Computed values

r2SCAN+rVV10 predicts that the band of the O-H stretch of weakly hydrogen-bonded OH bonded to Si (the lower in wavenumber of 2 such; 3 modes per cell) at the reacting site before the step O-H* + Si(nPr)(OMe)3 → O-Si(OMe)3* + C3H8 on hydroxylated α-cristobalite SiO2(101) (single silanols, 4.9 OH/nm²) (in-plane cell area of 1.6 nm²) (remark: such values missed their lab check in r2SCAN+rVV10; rough for a hydrogen-bonded group) has an anharmonic wavenumber ν̃_anh (Morse approximation) of 3499 1/cm.